| compound | space group | case | method | V/N [Å3/atom] |
|---|---|---|---|---|
| ordered Ga0.75Al0.25P | R3m | under 1.5 GPa pressure | PET-OMat-S (machine-learned potential) | 20.5 |
| NbRuO4 | Cmmm | under 5 GPa pressure | DFT (PBE) | 11.2 |